DFT results

CoNiInSb (Pmma), ε_biax = -1.5% in the (100) plane / PBEsol+SOC / mean density of states in a window of roughly ±0.2 eV centred on EF: 0.785 states/eV per atom / maximum spin magnetic moment on a single atom: 0.468 μB / maximum absolute local orbital moment: 0.040 μB
cobalt mononitride (P63mc) / GGA-PBEsol / mean density of states in a window of roughly ±0.2 eV centred on EF: 0.651 states/eV per atom / mean carrier speed at the Fermi energy: 4.357 10⁵ m/s / E − EZB: 59.82 meV per atom
TiRh (P4/mmm), +4.5% shear strain between [100] and [001] / HSE12s / mean density of states in a window of roughly ±0.2 eV centred on EF: 0.771 states/eV per atom / mean carrier speed at the Fermi energy: 5.745 10⁵ m/s
ZrPd5Ga (P4/mmm), uniaxial strain ∥ [001]: +2% / AM05 / mean density of states in a window of roughly ±0.2 eV centred on EF: 0.187 states/eV per atom
YAl (Cmcm) / AM05 / mean density of states in a window of roughly ±0.2 eV centred on EF: 1.173 states/eV per atom / mean carrier speed at the Fermi energy: 2.707 10⁵ m/s
MoPtGa (Cmmm), fixed MoPtAl cell / HSE / mean density of states in a window of roughly ±0.2 eV centred on EF: 0.259 states/eV per atom
HfZrI4Cl2 (C2), -2% biaxial strain in the (001) plane / r²SCAN (remark: doubtful) / mean density of states in a window of roughly ±0.2 eV centred on EF: 0.331 states/eV per atom
Zr5Cu3 (P4/mmm), ε_biax = +1% in the (001) plane / GGA-PBEsol / mean density of states in a window of roughly ±0.2 eV centred on EF: 0.837 states/eV per atom / energy relative to the unstrained structure: 1.480 meV per atom / ⟨σ∥⟩ (tension positive): 1.169 GPa